Calculations on an O atom (bonded to 2 In and 1 Zn; 3.20 Å from the defect) at interstitial H (charge +1; as a hydroxyl; nearest metals Zn at 2.2 Å, Zn at 2.4 Å, Zn at 2.4 Å, Zn at 2.5 Å and Zn at 3.2 Å) in amorphous In-Ga-Zn-O (In:Ga:Zn = 2:1:3) with r2SCAN (remark: not checked against measurements; a learned potential made the glass; includes a lasting rearrangement of the glass; without the cell's charged background, about 0.2 eV higher per unit of positive charge; with the core hole its sign may differ) yield a ΔE_B(O 1s, initial state) with respect to the pristine-film O average of -0.07 eV and an initial-state contribution to the O 1s binding energy shift, referenced to the same atom with no defect present of 0.09 eV.

With r2SCAN, we obtain for SrF2 in Fm-3m, No. 225 (fluorite structure, (111)[11-2] shear, other stress components relaxed) a shear force per unit deformed area at 1.4% shear strain of 0.52 GPa, a shear force per unit deformed area at 3.5% shear strain of 1.31 GPa, a shear force per unit deformed area at 7% shear strain of 2.63 GPa, a shear force per unit deformed area at 10.5% shear strain of 3.96 GPa, a shear force per unit deformed area at 14% shear strain of 5.29 GPa and a shear force per unit deformed area at 17.5% shear strain of 6.60 GPa.

With r2SCAN, we obtain for the V_O–C_Al pair in corundum (Al2O3) (spin magnetic moments of 0 and 1 μB in charge states +1 and 0, respectively, metastable in charge state 0) (remark: one charge is never the lowest (negative U); this method missed its lab check) a (+1/0) level relative to the valence band maximum of 3.82 eV and a donor ionization energy (+1/0) of 3.33 eV.

With PBEsol on r²SCAN+rVV10 geometries, we obtain for a short-circuited Ru(0001)/wurtzite Al0.67Sc0.33N(0001)/Ru(0001) capacitor (8 cation planes thick, ordered alloy with zigzag chains of the rarer cation, hcp Ru strained to fit the film, abrupt single-domain model, with 1/3 N removed for each outermost cation at its top interface) (remark: not checked against measurements) a difference in electron barrier height averaged over both contacts (upward minus downward polarisation) of -0.41 eV and an excess energy of the P↑ state over the P↓ state of 0.45 J/m2.

Calculations on a Zn atom (neighbours O at 1.92, 2.00 and 2.02 Å; H at 1.63 Å; nearest metal In at 3.05 Å; 1.63 Å from the defect) at an O vacancy holding one H (charge +1; as H on metal; the missing O was bonded to 3 In and 1 Zn; nearest metals In at 1.8 Å, Zn at 2.0 Å, In at 2.2 Å, Ga at 3.5 Å and Zn at 3.7 Å) in amorphous In-Ga-Zn-O (In:Ga:Zn = 2:1:2) with HSE06 on r²SCAN geometries (remark: such values missed their lab check; a learned potential made the glass; includes a lasting rearrangement of the glass) yield a ⁶⁷Zn NQCC (C_Q) of 18.2 MHz and a η (EFG) of 0.75.

With r²SCAN on r²SCAN+rVV10 geometries, we obtain for a Ti atom (in HI2OTi; bonded to O and 2 I, and to 2 O of the surface) of the adsorbed product of the step O-TiI3* + H2O → O-TiI2(OH)* + HI (earlier: TiI4 binds at O-H and loses I as HI) on (001)-oriented anatase TiO2 after surface hydroxylation (4.7 × 10¹⁴ terminal OH groups/cm²) (coverage = 0.78/nm2) (remark: the real surface's full reconstruction is left out; the product may have lower forms) a Bader atomic charge q(Ti) in the electronic ground state of 2.08 e, a final-state partial charge on Ti from Bader analysis, including the charge of the core hole of 1.79 e and a Bader electron gain ΔN of the adsorbate in response to core ionization (overestimates the transferred charge) of 0.52.

With r²SCAN ΔSCF on HSE06 geometries, we obtain for a Si atom (bonded to 3 C at 1.86 to 1.88 Å; 2.7 Å from the defect's centre; 0.9 Å into the 4H-SiC from the interface at the Si face (0001) of 4H-SiC) at interstitial H (charge 0; spin moment 1 μB; 1.2 Å into the amorphous SiO2 from the interface at the Si face (0001) of 4H-SiC) in a stack of SiO2/4H-SiC structure with polar interfaces (remark: atoms' shifts narrowly missed their lab check; one small model of the interface; the mean of any spin-split line; the frozen core made Si's shifts 12% too large in test molecules) a XPS binding-energy shift of Si 2p from the same atom's defect-free value of -0.44 eV.

With HISS, we obtain for the Cu_i–Sc_Hf pair in m-HfO2 (spin magnetic moments of 0 and 1 μB in charge states 0 and -1, respectively, metastable in charge state 0) (remark: one charge is never the lowest (negative U); such values missed their lab check) a vertical absorption energy for exciting an electron from the defect at charge -1 to the conduction band of 2.03 eV.

With HSE06 on r²SCAN geometries, we obtain for Zn2SnO4 (P4122) doped with 1.5×10^21 cm^-3 Mo on Sn sites (12.5% substitution) (periodically repeated neutral dopants, lattice constants fixed at the undoped r2SCAN values, no SOC) (remark: not checked against measurements) a band centre of the minority-spin Mo d states in the conduction band above the VBM of 5.31 eV, a lowest energy of the minority-spin Mo d-like level lying in the conduction band, measured from the valence-band maximum of 4.86 eV, an upper edge of the minority-spin Mo d resonance in the conduction band relative to the VBM of 5.76 eV, a minority-spin Mo d-level occupancy in the CB of 0.0 % and a share on Mo of the minority-spin Mo d level in the conduction band of 67 %.

With r2SCAN, we obtain for an O atom (bonded to 1 In and 3 Zn; 3.26 Å from the defect) at interstitial H (charge -1; as H on metal; nearest metals Zn at 1.6 Å, In at 2.6 Å, Zn at 2.7 Å, Ga at 3.1 Å and Zn at 3.1 Å) in amorphous In-Ga-Zn oxide (In:Ga:Zn = 5:1:6) (remark: not checked against measurements; a learned potential made the glass; usually not the lowest form at this charge; includes a lasting rearrangement of the glass; without the cell's charged background, about 0.2 eV higher per unit of positive charge; with the core hole its sign may differ) a ΔE_B(O 1s, initial state) with respect to the pristine-film O average of -0.18 eV and an initial-state contribution to the O 1s binding energy shift, referenced to the same atom with no defect present of -0.10 eV.

Calculations on gaseous Ru(acac)3 (name: tris(acetylacetonato)ruthenium) with G0W0@ωB97X-D3(BJ)//ωB97X-D3(BJ) (remark: not checked against measurements) yield an ionisation energy of occupied level 25, counted from the highest, degenerate levels grouped of 14.7 eV, an ionisation energy of occupied level 26, counted from the highest, degenerate levels grouped of 15.0 eV, an ionisation energy of occupied level 27, counted from the highest, degenerate levels grouped of 15.9 eV, an ionisation energy of occupied level 28, counted from the highest, degenerate levels grouped of 16.3 eV, an ionisation energy of occupied level 29, counted from the highest, degenerate levels grouped of 17.1 eV and an ionisation energy of occupied level 30, counted from the highest, degenerate levels grouped of 17.7 eV.

Calculations on the transition state for the gas-phase protolysis reaction Al(C2H5)2F + HF → Al(C2H5)F2 + C2H6 (via the spin-singlet route) with ωB97X-D3(BJ) yield an unsigned imaginary frequency ν_i of 416 cm^-1 and a Hirshfeld charge of the first reactant fragment of -0.05 e.

Calculations on interstitial Zn in C in Fd-3m with G0W0@r²SCAN + r²SCAN relaxation energies (remark: a lower state may be missing; an unsure finite-size correction; the host's gap may be too narrow; not converged with the cell's size; not checked against measurements) yield a (+2/0) level relative to the valence band maximum of 1.56 eV.

Calculations on an O atom (bonded to 3 In; to 4 In without the defect; 1.89 Å from the defect) at interstitial H (charge +1; as a hydroxyl; nearest metals In at 2.8 Å, In at 2.9 Å, In at 2.9 Å, In at 3.0 Å and In at 3.0 Å) in amorphous In-Ga-Zn oxide (In:Ga:Zn = 10:1:1) with LAK on r²SCAN geometries (remark: such values missed their lab check; a learned potential made the glass; includes a lasting rearrangement of the glass) yield a ¹⁷O NMR quadrupolar coupling parameter C_Q of 4.13 MHz.

With HSE06 ΔSCF on r²SCAN+rVV10 geometries, we obtain for a surface N atom (bonded to 2 H and 2 Si; donating 2 H bonds to O; 1.3 Å below the adsorbate-free surface's top heavy atom) beside intact adsorbed AlCl3 on β-Si3N4(0001) with 6.0 OH and 6.0 NH per nm² (coverage 0.67 per nm²) (remark: its lab check passed, but had no case like this; the surface is metastable, as it has a lower form; a bond of the surface opens) a N 1s binding energy (referenced to the vacuum level of the adsorbate-free surface, calibrated to one measured line) of 405.70 eV and a N 1s core-level shift with respect to the substrate line of 2.80 eV.

With r2SCAN, we obtain for cleavage through a sheet of interstitial N in the (100) plane of Mo in Im-3m (2.52 N per nm² or 1 per 4 primitive cells of the plane, neutral cell, cut between atomic planes 1.58 Å apart, with N on the relaxed surface after cleaving) (remark: r2SCAN probably overstates the clean faces' magnetism) an electron work function (of the face with N) of 3.81 eV.

With r²SCAN+rVV10, we obtain for polar orthorhombic (Pca21) Hf0.5Zr0.5O2 with Ba on 6.25% of the cation sites and Nb on 12.5% of the cation sites (zero stress, single Hf13Zr13Nb4Ba2O64 SQS, single domain, axis 1 ∥ long axis, axis 3 ∥ P (fluorite reference)) (remark: not checked against measurements) an elastic constant C44 of 84 GPa, an elastic constant C55 of 78 GPa and an elastic constant C66 of 107 GPa.

Calculations on the second transition state in the aqueous cleavage of the Si-H bond of SiH2(SiH3)-H (a cluster model of silicon) by water (helped by NH3) (3 further explicit waters, etchant at 1 mol/L, associative path; at this point: Si-N forms, Si-H breaks and H transfer) with B3LYP-D4/C-PCM yield a Si-H bond distance (bond to the leaving group) of 1.937 angstrom, an imag. freq. (abs. value) of 1145 cm^-1, a d(Si–N) of the forming bond of 3.709 angstrom and an entering group–reaction centre–leaving group angle of 33 °.

Calculations on H at an interstitial site near the interface between the WSe2 monolayer and its amorphous Al2O3 overlayer (0.4 Å deep on the ML WSe2 side of interface 2, +1 charge state bonded to 1 O, -1 charge state bonded to 1 Al) with HSE06+D3(BJ) (remark: one site in one model; includes a wider rearrangement of the stack; not converged with the cell's size; its depth differs with its charge; this method missed its lab check) yield a +1/-1 transition energy above the valence-band top of single-layer WSe2 of 1.27 eV, an ε(+1/-1) below the CBM of monolayer WSe2 of 0.48 eV, an ε(+1/-1) − E_VBM, a-Al2O3 of 3.47 eV and an E_c − E(+1/-1), amorphous Al2O3 of 1.97 eV.

With PBEsol on r²SCAN geometries, we obtain for Mn solute in HfC in Fm-3m, No. 225 (rich limits from the elemental reference phases or the onset of spontaneous vacancy formation, neglecting secondary compound phases) (remark: not checked against measurements) a Q_int (equilibrium, Hf-rich, from the most stable site) of 4.56 eV and a Q_int (equilibrium, C-rich, from the most stable site) of 5.78 eV.

Calculations on a Rh_Ga center in ordered Ga0.75Al0.25P in P-43m, No. 215 (alloy with ordered site occupancies) with r2SCAN yield a QTAIM charge of the Rh atom with the defect in the +2 charge state of 0.02 e, a QTAIM charge of the Rh atom with the defect in the +1 charge state of 0.03 e and a QTAIM charge of the Rh atom with the defect in the -2 charge state of -0.09 e.

Calculations on Cd adatom on free-standing single-layer hexagonal BN with a four-atom vacancy (one N plus its three nearest neighbours) and 6 O-substituted rim atoms (saddle-point geometry for through-sheet diffusion) with r²SCAN+rVV10 yield a deformation energy, E_def, of the 2D sheet of 0.25 eV.

Calculations on the V_O–Hf_La pair in hexagonal La2O3 in P-3m1, No. 164 (charge -2, spin 3/2, on the O site with 4 La at a mean 2.39 Å, about C3v symmetry, nucleus: O with 1 Hf at 2.02 Å and 3 La at 2.43 to 2.67 Å, 2.67 Å from the atom with the most spin, mean of 3 alike) with DD-PBE0 on HSE06 geometries (remark: the ground state is unsure) yield an isotropic part of the ¹⁷O hyperfine tensor of -1.70 MHz, an anisotropic ¹⁷O hyperfine coupling constant b (A∥ = a + 2b) of -1.17 MHz, a ¹⁷O quadrupole coupling constant of -1.47 MHz and a site spin magnetisation (Voronoi-cell integration) of 0.108 electrons.

With a mean-field microkinetic model on rev-vdW-DF2 (worse than guessing on published processes), we obtain for thermal ALD of NiAl on Al/Ni-terminated NiAl(110) using sequential pulses of Ni(iPr-dad)2, Al(CH3)3 and H2 (doses: 10 Pa for 2 s then 100 Pa for 10 s then 100 Pa for 10 s, with 5 s purges, iPr-dad: 1,4-diisopropyl-1,4-diazabutadiene) (remark: this model missed its lab check; the model has no sink for the precursor's carbon, so any that stays limits growth; no growth of NiAl, with solid AlN favoured; that may be false, as this functional puts deposition too far uphill; the co-reactant alone keeps depositing its own metal) a net GPC (Al, 300 °C) of 0.052 atoms/nm².